A sheet of ScSbSe3 was studied in PBEsol+SOC (remark: doubtful), where its electron affinity χ equals 4.1 eV.

Zn₆SSe₅ (P3m1, No. 156) was studied in PET-MAD-S 1.6 (machine-learned potential), where its mean atomic volume equals 22 Å³/atom.